DFT results

Task: estimate the DFT-HSE06 result for CsMg2AuBi2 (space group I4/mmm, No. 139).
Answer: theoretical band gap 0.5 eV

Q: What does DFT-HSE06 give for AgBe2AlTe4 (space group I-4, No. 82)?
A: The theoretical band gap is 2.3 eV.

Task: estimate the DFT-HSE06 result for RhPS (space group Pmn2_1, No. 31).
Answer: theoretical band gap 1.2 eV

Task: estimate the DFT-PBE result for Fe2Sn (space group Fd-3m, No. 227).
Answer: theoretical band gap 0.0 eV